At the r²SCAN+rVV10 level, Rb$_{2}$Pb$_{2}$Te$_{2}$Se [#12] shows a band centre from the valence band top (filled shells, Te 5s) of -10.66 eV, an electrons per atom (filled shells, Te 5p) of 4.7, a band centre from the valence band top (filled shells, Te 5p) of -2.04 eV, an electrons per atom (filled shells, Se 4p) of 5.0 and a band centre from the valence band top (filled shells, Se 4p) of -1.75 eV.